First-principles data

Q: What does r2SCAN+rVV10 give for I6Mg2Th in P3m1, no. 156?
A: The volume is 35 Å³ per atom.

Q: What does vdW-DF3-opt2 give for AuK3O3Sn2 in P-3m1, no. 164?
A: The volume is 24 Å³ per atom.

Q: What does r2SCAN give for AgLiLuMg in F-43m, no. 216?
A: The volume is 21 Å³ per atom.

Q: What does r2SCAN give for F6K2NaPd in I4/mmm, no. 139?
A: The volume is 15 Å³ per atom.